First-principles data

PdAuSn$_8$ (space group C222, orthorhombic), (001)-plane biaxial strain: +1.5% / PBE / near-Fermi-level density of states (DOS, window half-width ≈ 0.2 eV): 0.449 states/eV per atom / E$_{strain}$: 2.644 meV atom⁻¹ / mean biaxial stress (tension positive): 1.216 GPa
Hf$_4$N$_3$ (space group I4/mmm, tetragonal), (001)-plane biaxial strain: -0.5% / PBEsol / near-Fermi-level density of states (DOS, window half-width ≈ 0.2 eV): 0.423 states/eV per atom / E$_{strain}$: 1.045 meV atom⁻¹ / mean biaxial stress (tension positive): -2.623 GPa
hcp elemental iron (space group P6$_3$/mmc, hexagonal) / PBE / near-Fermi-level density of states (DOS, window half-width ≈ 0.2 eV): 1.183 states/eV per atom / avg. Fermi velocity v$_F$: 3.720 10⁵ m/s
WMo$_2$ (space group Fmmm, orthorhombic), ε = +2% along [001], all other strain components zero / PBEsol / near-Fermi-level density of states (DOS, window half-width ≈ 0.2 eV): 0.547 states/eV per atom / avg. Fermi velocity v$_F$: 7.672 10⁵ m/s / uniaxial stress σ (positive in tension): 8.807 GPa
titanium (space group Fm$\bar{3}$m, cubic) / PBE / near-Fermi-level density of states (DOS, window half-width ≈ 0.2 eV): 1.725 states/eV per atom / avg. Fermi velocity v$_F$: 3.379 10⁵ m/s / shear modulus (VRH average): 37.52 GPa / polycrystalline Young's modulus (Hill): 100.8 GPa / elastic tensor component C$_{11}$: 132.7 GPa / elastic tensor component C$_{12}$: 94.34 GPa [expt.: Ti (P63/mmc): shear modulus = 43.8 GPa (293 K, isotropic aggregate); Ti (α, hcp, P63/mmc): Young's modulus = 116 GPa (annealed)]
ZrTiSiGe (space group Pmmm, orthorhombic), ε = +3% along [001], all other strain components zero / PBEsol / near-Fermi-level density of states (DOS, window half-width ≈ 0.2 eV): 0.547 states/eV per atom / avg. Fermi velocity v$_F$: 3.603 10⁵ m/s / E$_{strain}$: 4.762 meV atom⁻¹ / uniaxial stress σ (positive in tension): 3.516 GPa
Ni$_3$Ag$_3$GaBi (space group Pmm2, orthorhombic), 5 GPa / TPSS / near-Fermi-level density of states (DOS, window half-width ≈ 0.2 eV): 0.536 states/eV per atom
2H-tantalum disulphide / PBEsol / near-Fermi-level density of states (DOS, window half-width ≈ 0.2 eV): 0.743 states/eV per atom
Ti2Ga (space group P63/mmc), +2% uniaxial strain along [11-20], other dimensions held / LDA / near-Fermi-level density of states (DOS, window half-width ≈ 0.2 eV): 1.252 states/eV per atom
Mo3Sb2 (space group R-3m), at 9 GPa / revTPSS / near-Fermi-level density of states (DOS, window half-width ≈ 0.2 eV): 0.751 states/eV per atom
CrFeCoCu (space group F$\bar{4}$3m, cubic) / r2SCAN / near-Fermi-level density of states (DOS, window half-width ≈ 0.2 eV): 1.112 states/eV per atom / avg. Fermi velocity v$_F$: 1.645 10⁵ m/s / spin polarization near the Fermi level: 23.68 % / maximum local spin moment: 3.025 μB
SbVAs2F2 (space group P-6m2) / PBE+D3(BJ) / near-Fermi-level density of states (DOS, window half-width ≈ 0.2 eV): 0.366 states/eV per atom